At the HSE06 level, interstitial Na near the interface of SiO2 on Si3N4 (4.4 Å into the amorphous Si3N4 from interface 2, bonded to 4 N at charge +1, bonded to 4 N at charge -1) (remark: one site in one model; a metastable level; this method missed its lab check) shows an energy of the vertical +1 → 0 charge transition level measured from the valence band edge of amorphous Si$_3$N$_4$ of 4.26 eV, a reorganisation energy released in charge state 0 after vertical charge transition from +1 of 1.40 eV, an energy of the vertical 0 → +1 charge transition level measured from the valence band edge of amorphous Si$_3$N$_4$ of 1.22 eV, a reorganisation energy released in charge state +1 after vertical charge transition from 0 of 1.64 eV and a total mass-weighted displacement, +1/0 of 3.3 amu^½ Å.